MnFe8 [No. 139], neutral vacancy on the Fe sublattice (VFe) by r²SCAN => change of the net moment by a vacancy -2.39 μB